rock-salt NbC (Fm-3m) / r2SCAN meta-GGA / ν_iso 0.220 / elastic modulus C11 678 GPa / elastic modulus C33 678 GPa [lab value: Poisson's ratio 0.21 (fcc), C11 620 GPa (rock salt, single crystal)]